DFT results

We ran r2SCAN+rVV10 on a free-standing ZrO<sub>2</sub> slab (parent phase: polar orthorhombic Pca21, orientation: (010), cation layers: 6) (polar axis ∥ c, double-sided H<sub>2</sub>O adsorption at 4 per 27 Å² per face) (remark: the same calculation in HSE06 missed its lab check; some molecules are loosely bound and turn easily; sensitive to the arrangement of H; the k-mesh can miss a band edge) and found that its ionisation energy (from the bulk band edge, mean of both faces) is 7.83 eV. When a free-standing (001) film of 6 cation layers cut from antipolar orthorhombic (Pbca) ZrO2 (indexed on a 10.1 × 5.3 × 5.1 Å cell, bare, doped with 2 Al for Zr and 1 O vacancy per 53 Å² cell, dopants in the middle layers) is calculated with r2SCAN+rVV10 (remark: not checked against measurements; the doped film is only metastable; the k-mesh can miss a band edge), the ionisation energy (face with the higher vacuum level) is 7.10 eV, the ionisation energy (face with the lower vacuum level) is 6.76 eV, the electron affinity (face with the higher vacuum level) is 3.49 eV, the electron affinity (face with the lower vacuum level) is 3.15 eV and the calculated band gap (counting any surface states) is 3.6 eV.